Compound, Symmetry, System, Theory, Elastic strain energy [meV/atom], Uniaxial stress (tension positive) [GPa]
ceria (CeO2), Fm-3m, -1% uniaxial strain along [110], PET-OMat-S (machine-learned potential), 0.672, -1.596